Simulation summary

Task: estimate the HSE result for vanadium (V, which isn't a vacancy) on Si's site in diamond cubic Si (space group Fd-3m) (charge 0, spin 1/2, about D2d symmetry, nucleus: Si with 3 Si at 2.35 Å and 1 V at 2.45 Å, 2.45 Å from the atom with the most spin, mean of 4 alike) (remark: the ground state is unsure; sensitive to the k-mesh; the isotropic part lacks core polarization).
Answer: principal ²⁹Si hyperfine value (smallest in size) 84.0 MHz, principal ²⁹Si hyperfine value (middle in size) 85.5 MHz and principal ²⁹Si hyperfine value (largest in size) 123 MHz

Task: estimate the HSE result for N on C's site next to a vacancy of Si in 4H-SiC (space group P63mc) (4H polytype, charge -1, spin 1, on the hexagonal site of C and the quasi-cubic site of Si, about Cs symmetry, nucleus: Si with 4 C at 1.84 to 1.90 Å, 1.84 Å from the atom with the most spin, mean of 2 alike) (remark: the isotropic part lacks core polarization).
Answer: principal ²⁹Si hyperfine value (smallest in size) 9.97 MHz, principal ²⁹Si hyperfine value (middle in size) 11.7 MHz and principal ²⁹Si hyperfine value (largest in size) 12.3 MHz

Task: estimate the HSE result for C on Si's site next to a vacancy of O in α-quartz SiO2 (space group P3221) (charge -1, spin 1/2, about C1 symmetry, nucleus: Si with 5 O at 1.64 to 1.88 Å, 2.79 Å from the atom with the most spin) (remark: the isotropic part lacks core polarization).
Answer: principal ²⁹Si hyperfine value (smallest in size) -72.7 MHz, principal ²⁹Si hyperfine value (middle in size) -72.9 MHz and principal ²⁹Si hyperfine value (largest in size) -84.6 MHz

Q: What does HSE give for a manganese dopant on a silicon site in β-Si$_3$N$_4$ (charge -2, spin 5/2, about Cs symmetry, nucleus: Si with 4 N at 1.65 to 1.76 Å, 3.04 Å from the atom with the most spin, mean of 2 alike) (remark: the isotropic part lacks core polarization)?
A: The principal ²⁹Si hyperfine value (smallest in size) is -3.80 MHz, the principal ²⁹Si hyperfine value (middle in size) is -4.11 MHz and the principal ²⁹Si hyperfine value (largest in size) is -5.57 MHz.